Rb3TaNb2O9 (space group Cm) | MACE-MPA-0+D3(BJ) (machine-learned potential) | heat of formation -2.65 eV per atom
Au2Ag3Pd3In2 (space group Pm, No. 6), ordered Pm structure with 42% unlike-atom pairs | PET-OMAD-S (machine-learned potential) | heat of formation -0.12 eV per atom